DFT results

Task: estimate the r2SCAN result for CaAl2O4 (P21/c).
Answer: r2SCAN gap without the coupling 5.25 eV

Q: What does r2SCAN give for Ca₂Ga₂O₅ (Ima2, orthorhombic)?
A: The mean Bader basin volume (Ca) is 11.5 Å³, the mean Bader basin volume (Ga) is 8.0 Å³ and the mean Bader basin volume (O) is 13.9 Å³.